First-principles data

Compound  Space group  Method  Volume [Å³ per atom]
Al1 Co1 Li1 Nb1  P4/nmm  DFT-r2SCAN  13.5
Ta5Al  Cmmm  DFT-r2SCAN  17.7